Computed values

Within PET-MAD-S 1.6+D3(BJ) (machine-learned potential), rhombohedral ordered In1.5Ga0.5O3 (space group R3) is found to have a ΔH_mix relative to Ga2O3 (R-3c) and In2O3 (R-3c) of 18.82 meV/atom.